First-principles data

Within HSE06-D3(BJ)//r²SCAN+rVV10, the etch step (*Ge)2(*GeH)Si(OH) + HF(g) → (*Ge)2(*GeH)SiF + H2O(g) (HF replacing OH) on (OH + H)/Si₀.₅Ge₀.₅(100) (one Si–OH and one Ge–H per dimer, alternate sides of the row) (Si site with initial bond lengths Si-O 1.66 Å and Si-Ge 2.39, 2.39, 2.46 Å, breaking the 1.66 Å bond, 1.22 nm² cell) (remark: not checked against measurements; one random arrangement of the alloy) is found to have an adsorption energy ΔE_ads of the unreacted species (more negative = more strongly bound) of -0.63 eV, a relative energy of the separated products (separated reactants = 0) of -0.36 eV, a reaction energy before product desorption (relative to isolated reactants) of -0.78 eV and an energy required to desorb the volatile reaction product of 0.42 eV. Within r²SCAN ΔSCF on r²SCAN+rVV10 geometries, a C atom (in C4H10Al; bonded to 3 H and C; 2.7 Å above the adsorbate-free surface's top heavy atom) of the adsorbed product of the step O-H* + AlEt3 → O-AlEt2* + C2H6 on α-cristobalite SiO2(101) with 4.9 single silanols per nm² (coverage 0.61 per nm²) (remark: not checked against measurements; the product may have lower forms) is found to have a C 1s core-level shift (CLS) referenced to the C atom with 3 H and one C as neighbors in an isolated triethylaluminum (TEA) molecule of -0.44 eV, an initial-state part of the C 1s shift (relative to C bonded to 3 H and C in gaseous AlEt3) of 0.13 eV and a final-state (screening) part of the C 1s shift (relative to C bonded to 3 H and C in gaseous AlEt3) of -0.57 eV. Within r²SCAN+rVV10, one Ar atom in porous carbon-doped oxide (SiCOH) with a methyl-to-silicon ratio of 2:3 (Si₂₇C₁₈O₄₅H₅₄ supercell) (saddle point at a single cell's diffusion bottleneck, whose center is 3.16 Å from the closest atom of the guest-free glass, closest contact d(Ar–H) = 3.19 Å) (remark: the glass is a bond-switching model; the top is approximate, as no saddle converged) is found to have an argon partial charge from Bader analysis of 0.00 e, a maximum displacement d_max of any glass atom of 0.08 Å and an E_strain (glass) of 0.00 eV. polar orthorhombic ZrO₂ (space group Pca2_1) with compensating V_O on 3.12% of O sites and Y on 12.5% of cation sites, the dopants filling adjacent cation planes normal to the b axis in turn (fully relaxed Zr₂₈Y₄O₆₂ supercell) was studied in GGA-PBEsol (remark: the polar phase is strongly distorted), where its lattice parameter a equals 5.236 Å, its b-axis length equals 5.112 Å and its lattice constant c equals 5.112 Å. the gas-phase reaction Si(CH3)3(N(CH3)2) + Si(OH)3(Si(OH)3) → Si(CH3)3(Si(OH)3) + Si(OH)3(N(CH3)2) (second reactant: a molecular model of an oxygen vacancy, which is an Si-Si bond; surface modeled: silica) was studied in transition-state theory with Eckart tunneling on ωB97M-V//ωB97X-D3(BJ) (remark: not checked against measurements; part of the path wasn't followed, so the barrier may be higher), where its high-pressure-limit log₁₀(reaction efficiency per collision) at 100 °C equals -22.9, its high-pressure-limit log₁₀(reaction efficiency per collision) at 200 °C equals -20.0, its high-pressure-limit log₁₀(reaction efficiency per collision) at 300 °C equals -18.1 and its high-pressure-limit log₁₀(reaction efficiency per collision) at 400 °C equals -16.7. Within scalar-relativistic r²SCAN, an isolated pair of neutral P and Br atoms (lowest electronic state found, the interaction energy over the bare nuclei's repulsion) (remark: not checked against measurements) is found to have a screening function χ at an internuclear separation of 0.2 Å of 0.261, a screening function χ at an internuclear separation of 0.25 Å of 0.202, a screening function χ at an internuclear separation of 0.3 Å of 0.157, a screening function χ at an internuclear separation of 0.35 Å of 0.125, a screening function χ at an internuclear separation of 0.4 Å of 0.102 and a screening function χ at an internuclear separation of 0.45 Å of 0.0849. Within r2SCAN meta-GGA, a Zn atom (bonded to 4 O; 3.32 Å from the defect) at interstitial H (charge -1; as H on metal; nearest metals Zn at 1.6 Å, Zn at 1.7 Å, In at 3.0 Å, Zn at 3.3 Å and In at 3.4 Å) in amorphous oxide of In and Zn in the atomic ratio 2:1 (remark: such values missed their lab check; a learned potential made the glass; usually not the lowest form at this charge) is found to have a C_Q(⁶⁷Zn) of -20.6 MHz and an EFG asymmetry parameter η of 0.74. L21 Ni₂ScAl (relaxed using the r2SCAN functional) was studied in GGA-PBEsol, where its ρ₀λ product (constant mean free path approximation) equals 8.92 ×10⁻¹⁶ Ω m².